Calculations on a complex of an arsenic atom occupying a silicon lattice site and a vanadium atom occupying a silicon lattice site in 4H-silicon carbide (4H polytype, charge +1, spin 1/2, on the hexagonal site of Si and the quasi-cubic site of Si, about Cs symmetry, nucleus: C with 3 Si at 1.87 Å and 1 V at 1.97 Å, 1.97 Å from the atom with the most spin) with PBEsol on HSE06 geometries yield an isotropic ¹³C hyperfine coupling constant of -13.1 MHz, a ¹³C anisotropic hyperfine parameter b (A∥ = a + 2b) of 1.60 MHz and a net spin within the atom's Voronoi cell of 0.006 electrons. With r2SCAN on HSE06 geometries, we obtain for sodium at a substitutional site in carbon in Fd3̄m (charge 0, spin 3/2, about Td symmetry, nucleus: C with 3 C at 1.48 Å and 1 Na at 1.90 Å, with the most spin, mean of 4 alike) (remark: in a test radical the isotropic part was over 25% off the all-electron value) an isotropic ¹³C hyperfine coupling constant of 37.6 MHz and a ¹³C anisotropic hyperfine parameter b (A∥ = a + 2b) of 22.4 MHz.